| crystal | system | method | minimum intra-cluster Ta-Ta bond length [Å] | d_min(O_surf) [Å] | net atomic charge summed over the cluster, Bader method [e] | ms of the cluster (Hirshfeld, net) [μ_B] | cluster–support adhesion energy, E_adh (gas-phase cluster fixed in the adsorbed geometry as reference, positive for binding) [eV] |
|---|---|---|---|---|---|---|---|
| a 3-atom Ta cluster on hydroxylated α-Al2O3(0001), with 15.3 bridging OH per nm² | lowest heaped or upright form | r2SCAN+rVV10 | 2.44 | 2.16 | 0.24 | 1.1 | 2.71 |